Calculated properties

crystal	symmetry	system	method	lattice parameter a [Å]	unit-cell edge length c [Å]	theoretical density [g/cc]	average nearest-neighbor distance [Å]	d<sub>min</sub>(Pt–first shell) [Å]	longest Pt bond length in the first coordination shell [Å]
Pt3SSe5	P3m1	+1.5% biaxial strain in the (0001) plane	PBE+D3(BJ)	3.797	14.02	9.603	2.515	2.465	2.532